Computed values

* Ga substituting for As near the interface of HfO2 on GaAs(110), 3.1 Å into the GaAs from interface 1, the upper (110) face of GaAs against HfO2, at a site bonded to 4 Ga: TASK (remark: one site in one model; one charge is only metastable; includes a wider rearrangement of the stack; not converged with the cell's size; the same calculation in HSE06 missed its lab check) transition level above valence band of GaAs (+2/+1) -0.25 eV, transition level above valence band of GaAs (+2/0) -0.14 eV
* As vacancy near the As-terminated GaAs(001)/Al2O3 interface, 3.6 Å into the GaAs from interface 1, the upper As-terminated (001) face of GaAs against Al2O3, at a site bonded to 4 Ga: HISS (remark: one site in one model; a metastable level in HSE06; the same calculation in HSE06 missed its lab check) transition level above valence band of GaAs (+3/+2) 0.44 eV